Computed values

Compound, Space group, Theory, Remark, ΔHf [eV per atom]
Sn3HgPb2S6, P-31m, DFT-LDA, -, -0.52
ordered Mg0.25Cd0.5Hg0.25Te, P2/m, rVV10, doubtful: it includes the strain energy of another functional's geometry, -0.27
W2TiC2Si, Amm2, r²SCAN, -, -0.16
NbCoRuSi2, I-4m2, GGA-PBEsol, -, -0.51
Ge3S2Te, P-3m1, TM, doubtful: it includes the strain energy of another functional's geometry, -0.15
Mg4SeTe3, Pm, DFT-LDA, doubtful: it includes the strain energy of another functional's geometry, -0.92
Tl2GeSeTe, P21/m, DFT-LDA, doubtful: it includes the strain energy of another functional's geometry, -0.16
AgCu2SbTe4, I-42m, rev-vdW-DF2, -, 0.04
Au2Sb, P63/mmc, r²SCAN, -, 0.03
Nb3Rh, Fm-3m, MACE-MPA-0 (machine-learned potential), -, -0.20
ordered CoNiGe0.5Si0.5, P4mm, GGA-PBEsol, -, -0.31
LiBa2AgBr6, R3, r2SCAN+SOC, -, -2.01
Sn4Te4SSe3, Cm, DFT-LDA, -, -0.23
Ba4SbSe2Br, I4/mmm, PET-OMAD-S (machine-learned potential), -, -1.76
YBiO2I2, P4mm, DFT-LDA, -, -2.25
Cs2AuCl, P4/mmm, WC, -, -1.10
Ga5P2AsBi2, C2, HSE, -, -0.26
Ti4RuCu3, P4mm, GGA-PBEsol, -, -0.16
Mg3HgO4, C2/m, GGA-PBEsol, -, -2.04
GaAl2PSb2, P3m1, PET-OMAD-S (machine-learned potential), -, -0.21
CaB2C2, I4/mcm, GGA-PBEsol, -, -0.36
Sc2Se2Te, Immm, r²SCAN, -, -1.78
CaMgAgY, F-43m, GGA-PBEsol, -, -0.15
Nb4Se7S, R3m, DFT-LDA, doubtful: it includes the strain energy of another functional's geometry, -0.93
SrPdGa, P-6m2, vdW-DF3-opt1, doubtful: it includes the strain energy of another functional's geometry, -0.67
ordered HfS0.6SeTe0.4, P3m1, r2SCAN+D3(BJ), -, -1.52
Ti2AlO, P63/mmc, HSE, doubtful: it includes the strain energy of another functional's geometry, -1.52
BaZrSiO5, C2/c, r²SCAN, -, -3.39
SrAg2Te2, P-3m1, PET-OMat-S (machine-learned potential), -, -0.75
FrYTe2, P63/mmc, HSE, -, -1.58
BeMg4S4Te, R3m, HSE, -, -1.25
CaCd2O3, P-3m1, optPBE-vdW, -, -1.90